Relaxed structures from a DFT study of Ag at the (20-21)[1-210] symmetric tilt grain boundary in hcp Ru

They can include metastable forms and reference structures, such as a clean host or a free molecule. Learned potentials proposed many of the starting structures, and made any amorphous part.

A bicrystal and its third vector (AgRu131), relaxed in r2SCAN:
132
Lattice="8.1123 0 0.0002 -4.0562 8.8405 -0.0002 0.0005 -0.0004 25.1042" pbc="T T T"
Ru 1.35 1.645 0
Ru 4.055 1.644 0
Ru 6.759 1.645 0
Ru -1.355 8.217 0
Ru 1.352 8.217 0
Ru 4.054 8.218 0
Ru -1.354 4.108 1.175
Ru 1.35 4.108 1.175
Ru 4.054 4.108 1.174
Ru -2.707 6.348 1.331
Ru -0.002 6.349 1.331
Ru 2.703 6.348 1.331
Ru 1.35 0.001 2.203
Ru 4.054 -0.001 2.203
Ru 6.758 0.001 2.203
Ru -0.002 2.246 2.372
Ru 2.702 2.246 2.37
Ru 5.406 2.246 2.37
Ru -0.002 4.713 3.387
Ru 2.702 4.712 3.388
Ru 5.407 4.712 3.388
Ru -1.354 6.993 3.52
Ru 1.35 6.993 3.52
Ru 4.054 6.994 3.519
Ru -0.002 0.611 4.483
Ru 2.702 0.611 4.482
Ru 5.407 0.611 4.482
Ru 1.351 2.861 4.663
Ru 4.054 2.861 4.66
Ru 6.757 2.861 4.663
Ru -1.356 5.348 5.612
Ru 1.352 5.348 5.613
Ru 4.054 5.344 5.608
Ru -2.707 7.607 5.809
Ru -0.002 7.609 5.806
Ru 2.703 7.607 5.809
Ru 1.351 1.228 6.728
Ru 4.054 1.227 6.728
Ru 6.757 1.228 6.728
Ru -0.002 3.486 6.923
Ru 2.702 3.492 6.925
Ru 5.406 3.492 6.925
Ru -2.698 5.981 7.882
Ru -0.002 5.972 7.879
Ru 2.694 5.981 7.883
Ru -1.355 8.232 8.05
Ru 1.351 8.232 8.05
Ru 4.054 8.228 8.052
Ru -0.002 1.827 9.024
Ru 2.704 1.848 9.013
Ru 5.404 1.848 9.013
Ru -1.355 4.106 9.149
Ru 1.351 4.106 9.15
Ru 4.054 4.116 9.16
Ru -1.366 6.579 10.118
Ru 1.362 6.579 10.119
Ru 4.054 6.587 10.168
Ru 4.054 0.02 10.321
Ru -2.698 8.833 10.342
Ru 2.694 8.833 10.342
Ru 1.356 2.481 11.214
Ru 4.054 2.482 11.224
Ru 6.752 2.481 11.214
Ru -0.002 4.68 11.394
Ru 2.697 4.733 11.369
Ru 5.411 4.733 11.369
Ru -0.001 0.632 12.552
Ru 2.653 0.651 12.552
Ru 5.457 0.651 12.552
Ag -0.001 7.137 12.552
Ru -2.769 7.18 12.552
Ru 2.767 7.18 12.552
Ru 0 4.68 13.711
Ru 2.699 4.733 13.735
Ru 5.413 4.733 13.735
Ru 1.358 2.481 13.891
Ru 4.056 2.483 13.881
Ru 6.754 2.481 13.891
Ru 4.056 0.02 14.784
Ru -2.696 8.833 14.762
Ru 2.695 8.834 14.762
Ru 4.056 6.587 14.936
Ru -1.365 6.579 14.986
Ru 1.364 6.579 14.986
Ru 4.056 4.116 15.944
Ru -1.354 4.106 15.955
Ru 1.353 4.106 15.955
Ru 0 1.828 16.08
Ru 2.706 1.848 16.091
Ru 5.406 1.848 16.091
Ru -1.354 8.232 17.054
Ru 1.353 8.232 17.054
Ru 4.056 8.228 17.053
Ru -2.697 5.981 17.222
Ru 0 5.972 17.225
Ru 2.696 5.981 17.222
Ru 0 3.486 18.182
Ru 2.704 3.492 18.179
Ru 5.408 3.492 18.179
Ru 1.353 1.228 18.376
Ru 4.056 1.227 18.377
Ru 6.759 1.228 18.376
Ru -2.706 7.607 19.295
Ru 0 7.609 19.299
Ru 2.705 7.607 19.295
Ru -1.354 5.348 19.492
Ru 1.353 5.348 19.492
Ru 4.056 5.344 19.496
Ru 1.353 2.861 20.442
Ru 4.056 2.861 20.444
Ru 6.759 2.861 20.442
Ru 0 0.611 20.621
Ru 2.703 0.611 20.623
Ru 5.408 0.611 20.623
Ru -1.353 6.993 21.584
Ru 1.352 6.993 21.584
Ru 4.056 6.994 21.585
Ru 0 4.713 21.717
Ru 2.703 4.713 21.716
Ru 5.408 4.712 21.716
Ru 0 2.246 22.733
Ru 2.704 2.246 22.735
Ru 5.408 2.246 22.735
Ru 1.352 0.001 22.901
Ru 4.056 0 22.901
Ru 6.76 0.001 22.901
Ru -2.705 6.348 23.773
Ru 0 6.349 23.773
Ru 2.704 6.348 23.773
Ru -1.352 4.109 23.93
Ru 1.351 4.109 23.93
Ru 4.056 4.109 23.931

A bicrystal and its third vector (AgRu43), relaxed in r2SCAN:
44
Lattice="2.7041 0 0 -1.352 8.8405 0.0001 0.0004 0.0003 25.1655" pbc="T T T"
Ru 1.351 1.644 0
Ru 1.352 8.219 0
Ru 1.352 4.111 1.174
Ru 0 6.351 1.33
Ru 1.352 0.003 2.205
Ru 0 2.249 2.371
Ru 0 4.718 3.391
Ru 1.352 6.996 3.518
Ru 0 0.615 4.484
Ru 1.352 2.864 4.656
Ru 1.352 5.35 5.607
Ru 0 7.61 5.808
Ru 1.352 1.233 6.73
Ru 0 3.497 6.927
Ru 0 5.988 7.897
Ru 1.352 8.248 8.042
Ru 0 1.843 9.023
Ru 1.352 4.097 9.152
Ru 1.352 6.567 10.094
Ru 1.352 0.019 10.339
Ru 1.352 2.481 11.233
Ru 0 4.692 11.406
Ru 0 0.697 12.583
Ag 0 7.145 12.582
Ru 0 4.691 13.759
Ru 1.353 2.481 13.934
Ru 1.352 0.019 14.827
Ru 1.352 6.567 15.073
Ru 1.352 4.097 16.014
Ru 0 1.843 16.143
Ru 1.352 8.248 17.124
Ru 0 5.987 17.268
Ru 0 3.497 18.239
Ru 1.352 1.233 18.436
Ru 0 7.61 19.358
Ru 1.352 5.349 19.559
Ru 1.352 2.864 20.509
Ru 0 0.615 20.682
Ru 1.353 6.996 21.648
Ru 0.001 4.717 21.773
Ru 0.001 2.249 22.795
Ru 1.353 0.003 22.961
Ru 0 6.35 23.836
Ru 1.353 4.111 23.992
